## AlGaCu4TiSc (P4/mmm, tetragonal), germanium dopant on an aluminum site, on 1 of 4 sublattice sites
r2SCAN+SOC results
remark: doubtful: it includes the strain energy of another functional's geometry
substitution energy: 0.73 eV

## ZrP (R3m, rhombohedral), antimony dopant on a phosphorus site (site 2 of 2), on 1 of 14 sublattice sites
AM05 results
remark: doubtful: it includes the strain energy of another functional's geometry
substitution energy: 2.76 eV

## Ga8RhSc2 (Cmmm, orthorhombic), yttrium dopant on a scandium site, on 1 of 6 sublattice sites
PBEsol results
substitution energy: -0.09 eV

## AlCu2Pt (I-4m2, tetragonal), germanium dopant on an aluminum site, on 1 of 8 sublattice sites
PBEsol results
substitution energy: 1.14 eV

## Sr2GeSe4 (Ama2), I substituting for Se (3-fold site), 1 in 16
LDA results
remark: doubtful: it includes the strain energy of another functional's geometry
substitution energy: 0.40 eV

## bixbyite In2O3 (Ia-3, cubic), manganese dopant on an indium site (site 1 of 2), on 1 of 16 sublattice sites
vdW-DF-cx results
remark: doubtful: it includes the strain energy of another functional's geometry
substitution energy: 0.33 eV

## BiSc2Se (R-3m, rhombohedral), titanium dopant on a scandium site, on 1 of 14 sublattice sites
MACE-MPA-0 (machine-learned potential) results
substitution energy: 1.30 eV

## Cu2SiSe4 (I-42m, tetragonal), sulfur dopant on a selenium site, on 1 of 20 sublattice sites
HSE06 results
remark: doubtful: it includes the strain energy of another functional's geometry
substitution energy: -0.17 eV

## PtRh3 (Pm-3m, cubic), iron dopant on a rhodium site, on 1 of 24 sublattice sites
r²SCAN results
substitution energy: -0.64 eV

## La2ScRh4P3 (P-4m2), Sb substituting for P (8-fold site), 1 in 12
PBEsol results
substitution energy: 0.59 eV

## Hg3ZnSe2Te2 (Pm), As substituting for Te (next to 4 Hg), 1 in 8
PET-MAD-S 1.6 (machine-learned potential) results
substitution energy: 0.68 eV

## Co4IrTa (F-43m, cubic), iron dopant on a cobalt site, on 1 of 16 sublattice sites
r²SCAN results
remark: doubtful
substitution energy: -0.18 eV

## Ni4BaO8 (R-3m, rhombohedral), tin dopant on a nickel site (site 1 of 2), on 1 of 8 sublattice sites
LDA results
remark: doubtful: it includes the strain energy of another functional's geometry
substitution energy: -1.36 eV

## W2VCN2 (P-6m2, hexagonal), zirconium dopant on a tungsten site, on 1 of 8 sublattice sites
PET-OMat-S (machine-learned potential) results
substitution energy: -0.95 eV

## Cu11Al (P-62m), Au substituting for Cu (site 4 of 4), 1 in 33
LDA results
remark: doubtful: it includes the strain energy of another functional's geometry
substitution energy: 0.06 eV

## AlGa2Pt4Y (R-3m, rhombohedral), silicon dopant on an aluminum site, on 1 of 4 sublattice sites
r²SCAN results
substitution energy: 0.95 eV